Formula & Case & Method & Remark & Change in s-orbital occupation in the atomic sphere relative to the same atom in the defect-free structure \\
\hline
amorphous phase of In-Ga-Zn-O with 1:4:1 cation stoichiometry & Ga atom (with a share of the trapped electrons; neighbours O at 1.89, 1.90 and 1.93 Å; nearest metal In at 2.76 Å; 2.39 Å from the defect) at interstitial H (charge -1; as a hydroxyl; nearest metals Ga at 2.4 Å, Zn at 2.4 Å, Ga at 2.5 Å, Ga at 2.5 Å and In at 2.8 Å) & r2SCAN & a learned potential made the glass; metals trap two of the electrons, and in HSE06 such forms are almost never as stable as charge +1 & 0.12 \\
amorphous Ga-Zn oxide (Ga:Zn = 1:5) & Zn atom (with a share of the trapped electrons; neighbours O at 1.99, 1.99 and 2.00 Å; nearest metal Ga at 2.38 Å; 2.64 Å from the defect) at an O vacancy holding one H (charge -1; as H on metal; the missing O was bonded to 1 Ga and 3 Zn; nearest metals Ga at 1.7 Å, Zn at 1.8 Å, Zn at 2.3 Å, Zn at 2.6 Å and Zn at 3.1 Å) & r2SCAN & a learned potential made the glass; it may ionize in a larger cell; metals trap two of the electrons, and in HSE06 such forms are almost never as stable as charge +1 & 0.06 \\
a-GaZnO (Ga:Zn = 1:2) & Zn atom (with a share of the trapped electrons; neighbours O at 2.00, 2.18 and 2.30 Å; nearest metal Zn at 2.44 Å; 2.8 Å from the defect) at an O vacancy holding one H (charge -1; as H on metal; the missing O was bonded to 1 Ga and 3 Zn; nearest metals Ga at 1.8 Å, Zn at 2.1 Å, Zn at 2.2 Å, Zn at 2.8 Å and Zn at 3.2 Å) & r2SCAN & a learned potential made the glass; metals trap two of the electrons, and in HSE06 such forms are almost never as stable as charge +1 & 0.14 \\
a-GaZnO (Ga:Zn = 2:1) & Ga atom (with a share of the trapped electrons; neighbours O at 1.88 and 2.14 Å; H at 1.61 Å; nearest metal Zn at 2.46 Å; 1.19 Å from the defect) at an O vacancy with one H 2.2 Å away (charge -1; as H on metal; the missing O was bonded to 2 Ga and 1 Zn; the metals nearest to the vacant site are Ga at 1.2 Å, Zn at 1.9 Å, Ga at 2.4 Å, Ga at 2.7 Å and Zn at 3.1 Å) & r2SCAN & a learned potential made the glass; metals trap two of the electrons & 0.20 \\